PBEsol gives Hf2TiSi3C6 (space group Cm) (remark: doubtful) a m_e* of 0.89 m₀.